WC gives PtTa (P4/mmm, tetragonal) an elastic constant C13 of 200.7 GPa, an elastic constant C33 of 469.0 GPa, an elastic constant C44 of 164.5 GPa, a ν_VRH of 0.305, a longitudinal acoustic velocity (polycrystalline average) of 4.773 km/s and an isotropic aggregate VS of 2.528 km/s.
r²SCAN predicts that GaAl4PAs4 (R3m, rhombohedral) has an elastic constant C13 of 37.68 GPa, an elastic constant C33 of 159.0 GPa, an elastic constant C44 of 41.27 GPa, a ν_VRH of 0.250, a hardness (Vickers, empirical estimate) of 7.079 GPa and a longitudinal acoustic velocity (polycrystalline average) of 6.104 km/s.
HSE06 gives CsRb2ReO4 (I-4) an elastic constant C13 of 21.58 GPa, an elastic constant C33 of 24.61 GPa, an elastic constant C44 of 11.78 GPa, a ν_VRH of 0.321, a longitudinal acoustic velocity (polycrystalline average) of 2.894 km/s and an isotropic aggregate VS of 1.486 km/s.
rVV10 gives Sn2ZrS2Se4 (P3m1, trigonal) an elastic constant C13 of 15.58 GPa, an elastic constant C33 of 35.72 GPa, an elastic constant C44 of 8.30 GPa and a ν_VRH of 0.274.
PBEsol gives GaAl4P5 (R3m) an elastic constant C13 of 45.94 GPa, an elastic constant C33 of 167.7 GPa, an elastic constant C44 of 41.39 GPa, a ν_VRH of 0.270, a hardness (Vickers, empirical estimate) of 7.093 GPa and a longitudinal acoustic velocity (polycrystalline average) of 7.423 km/s.
PBEsol predicts that NiTiZr2 (P4/mmm, tetragonal) has an elastic constant C13 of 109.8 GPa, an elastic constant C33 of 140.9 GPa, an elastic constant C44 of 60.13 GPa, a Drude plasma energy ħω_p averaged over directions of 4.052 eV, a Drude plasma frequency for light polarized in the basal plane of 4.227 eV and a c-axis unscreened plasma energy of 3.676 eV.
PBEsol gives Al2Zn3S5Se (R3, rhombohedral) an elastic constant C13 of 30.44 GPa, an elastic constant C33 of 119.9 GPa, an elastic constant C44 of 25.51 GPa, a ν_VRH of 0.275, a longitudinal acoustic velocity (polycrystalline average) of 4.972 km/s and an isotropic aggregate VS of 2.769 km/s.
PBEsol gives potassium tellurate(VI) (K2TeO4) (I4/mmm, tetragonal) an elastic constant C13 of 26.27 GPa, an elastic constant C33 of 100.6 GPa, an elastic constant C44 of 20.16 GPa, a ν_VRH of 0.251, a longitudinal acoustic velocity (polycrystalline average) of 5.424 km/s and an isotropic aggregate VS of 3.128 km/s.